Simulation summary

reaction Co(Me-amd)2* → Co(CH3NC(CH2)NCH3)(Me-amd)* + H* on Si-terminated CoSi2(111), Me-amd: N,N'-dimethylacetamidinate
functional: rev-vdW-DF2
remark: this method missed its lab check
activation barrier from the adsorbed reactant: 0.68 eV
energy of the transition state relative to the gas-phase reactant: -3.42 eV

gas-phase ion-pair formation e⁻ + GaH(NEtMe) → Ga(NEtMe)⁺ + H⁻ + e⁻
functional: B2GP-PLYP-D3(BJ)//ωB97X-D3(BJ)
remark: not checked against measurements
thermochemical threshold energy at 0 K: 8.08 eV

gaseous Mo(C2H4)(CO)2⁺, doublet, cation of: dicarbonyl(ethylene)molybdenum
functional: ωB97X-D3(BJ)
remark: a ground state's spin is unsure
zero-point energy: 1.918 eV

4H-SiC (space group P6_3mc, No. 186), silicon-site beryllium (Be_Si), minimum-energy configuration at every charge state
functional: r2SCAN
remark: the spin is unsure; not checked against measurements
transition level above valence band (0/-1): 0.27 eV
pressure coefficient of the transition level's height above the valence band (0/-1): 4 meV/GPa
pressure coefficient of the transition level's depth below the conduction band (0/-1): -2 meV/GPa
expt.: SiC (6H, P63mc): defect level above the valence band = 320 meV (for Be, acceptor)

baddeleyite (ZrO2), zirconium-site indium (In_Zr), total spin moment of 1 μB in the 0 charge state and 0 μB in the -1 charge state
functional: r2SCAN + one-dimensional multiphonon theory with HSE06 coupling
remark: the same atoms are lower as another defect; depends on the cell's size; the host also self-traps holes; from an extrapolated curve; near or past the s-wave limit, so it only shows fast capture; such values missed their lab check badly, and real capture can be far faster
direct multiphonon capture cross-section at 300 K (hole capture at charge -1): 2.2e-14 cm²

the gas-phase dissociative electron attachment e⁻ + GeEt → Ge⁻ + C2H5
functional: PBE0-D3(BJ)//ωB97X-D3(BJ)
remark: not checked against measurements
thermochemical threshold energy at 0 K: 1.09 eV

amorphous In-Ga-Zn-O (In:Ga:Zn = 2:1:1), Zn atom (bonded to 5 O; to 4 O without the defect; 2.94 Å from the defect) at an O vacancy (charge 0; the missing O was bonded to 2 In and 1 Ga; nearest metals Ga at 1.6 Å, In at 1.9 Å, In at 2.6 Å, Zn at 2.7 Å and Zn at 2.9 Å)
functional: r2SCAN
remark: not checked against measurements; a learned potential made the glass; with the core hole its sign may differ
initial-state Zn 1s binding-energy shift (relative to its element's mean in the defect-free film): -0.36 eV
initial-state Zn 1s binding-energy shift (relative to the same atom without the defect): -0.03 eV

adsorbate-free monoclinic HfO2(-111) surface, ordered monolayer of the phosphonic acid C12H11O3P (R-PO(OH)2 → RPO3H* + H*, R = biphenyl-4-yl, H* on a surface anion), 4.58 molecules per square nanometre, with 2 in the computational cell
functional: rev-vdW-DF2
remark: not checked against measurements; a proton has passed between the heads, so the equation gives their average form
reaction energy per molecule (from the uncoated surface and the gas, negative if favourable): -3.15 eV
reaction energy per area (from the uncoated surface and the gas, negative if favourable): -14.4 eV/nm²